r2SCAN-L predicts that W2Si (#140) has a density of states within about 0.4 eV of the Fermi level of 0.584 states/eV per atom. r2SCAN+D3(BJ)-ATM predicts that the (100) surface of Hg3ZnTe4 (I-42m) (12.8 Å film) has an ionization energy of 5.36 eV. GGA-PBEsol gives the (001) surface plane of CsI2Br (#62) (14.5 Å film) an ionization energy of 6.04 eV. HSE predicts that the (111) surface of vacancy-ordered double perovskite Rb2ZrCl6 (Fm-3m) (5.8 Å film) has a mean distance to the nearest neighbour of 2.682 Å, a distance between the film's outermost nuclei of 2.832 Å and a shortest distance between two atoms of 2.470 Å. HSE predicts that Bi substituting for Te (site 5 of 10) in Ta4WTe10 (Cm) (1 in 30) (remark: doubtful: it includes the strain energy of another functional's geometry) has a substitution energy of 1.56 eV. PBE0-1/3 gives nitrogen at the oxygen position in LuAlB2O6 (#148) (1 in 24) (remark: doubtful) a calculated widest gap near the Fermi level of 5.222 eV. HSE predicts that a neutral S vacancy (site 4 of 4) in CdZnSSe (Pm) (32-atom cell) has a mean outward shift of the defect site's first shell of neighbours of -0.191 Å and a largest shift of a host atom of 0.531 Å. GGA-PBEsol predicts that UCoAs2 (#129) (remark: doubtful) has a density of states within about 0.4 eV of the Fermi level of 1.585 states/eV per atom.